Na6 Si1 Te1(11-20) slab (space group P-6m2), thickness t = 13.3 Å
functional: PBE
density of states within about 0.2 eV of the Fermi energy: 0.336 states/eV per atom

A15 trimolybdenum silicide, neutral silicon vacancy (VSi), 32-site supercell
functional: PBE
density of states within about 0.4 eV of the Fermi energy: 0.498 states/eV per atom